According to DFT-PBE, a (110)-oriented L10 NiFe surface (5.3 Å film) has a work function φ of 4.6 eV.